DFT results

Within HSE06, ordered AlSiTe0.5Se0.5 [P2/m] (remark: doubtful: it includes the strain energy of another functional's geometry) is found to have a ΔE_mix vs. R-3m AlSiTe and R-3m AlSiSe of 0.102 meV/atom.